{"compound": "OH-terminated α-cristobalite SiO₂(101) with 4.9 OH nm⁻² as single silanols", "system": "reaction O-SiH(NMe2)2* + OH → O-SiH(NMe2)(OH)* + NMe2 (ligand's substitution by a radical; following O-H* + SiH(NMe2)3 → O-SiH(NMe2)2* + HNMe2; the grafted Si is bonded to one O of the surface), in-plane supercell area of 1.63 nm²", "method": "r2SCAN+rVV10", "zero-point energy correction to the transition-state energy relative to the separated reactants [eV]": 0.08, "zero-point contribution to the reaction energy, with reactants and products each at infinite separation [eV]": 0.01}
{"compound": "SiOₓ (amorphous, x = 1.5, cell formula Si₄₄O₆₆)", "system": "reaction Si-Si + H2 → Si-H + H-Si of one molecule with one Si-Si bond, at one 2.36 Å Si–Si bond chosen for both a low-energy transition state and a low-energy product, with the attacked Si bonded to 2 O and 2 Si and the leaving Si bonded to 2 O and 2 Si at 100°, 101° and 108° to the bond", "method": "r2SCAN+rVV10", "remark": "the glass is a bond-switching model; other bonds change too; the highest of 2 saddles", "ΔE_ZPE at the TS (vs. free gas + empty glass) [eV]": 0.08}
{"compound": "Si₄O₅N₂ in non-crystalline form", "system": "reaction Si-O + HBr → Si-Br + H-O of one molecule with one Si-O bond, at a typical Si–O–Si linkage of 93°, breaking bond 1.66 Å, target Si bonded to 3 O and 1 N, leaving O to 2 Si", "method": "r2SCAN+rVV10", "remark": "a learned potential made the glass; the attacked bond doesn't fully break", "ΔE_ZPE at the TS (vs. free gas + empty glass) [eV]": 0.02, "ZPVE contribution to the reaction energy ΔE_r (w.r.t. the gas-phase reactant and guest-free glass) [eV]": 0.15}
{"compound": "InN (0001) growth surface, 2×2, with N adatoms and H surface coverage", "system": "reaction CH3(g) + H* → CH4(g) (abstraction by a radical) at a surface N adatom, A = 1.30 nm² per surface cell", "method": "r2SCAN+rVV10", "zero-point energy correction to the transition-state energy relative to the separated reactants [eV]": -0.03, "ΔE_ZPE of the overall reaction, from separated reactants to separated products [eV]": 0.10}